DFT results

r2SCAN meta-GGA gives CoFe4Sb2Te2 (space group Cm) (remark: 80% if the elements aren't told apart) a surface area fraction of the dominant form on the equilibrium crystal shape of 41 %.